Computed values

corundum-type chromia, neutral vacancy on the Cr sublattice, 40-atom host supercell, Cr-rich regime / PBEsol / formation energy E$_f$: 3.60 eV
Pb$_4$O$_2$SeTe (P2/m) / PBE / average distance from O to its 6 nearest neighbors: 2.717 Å
BiSb3SeTe5, neutral Te vacancy (site 2 of 5) in a sheet, 20-atom cell, from the pure elements / r2SCAN (remark: doubtful: it includes the strain energy of another functional's geometry) / formation energy E$_f$: 1.40 eV
TaAsCl (P-6m2), Te substituting for Cl, 1 in 8 / LDA (remark: doubtful: it includes the strain energy of another functional's geometry) / energy of substitution: 1.05 eV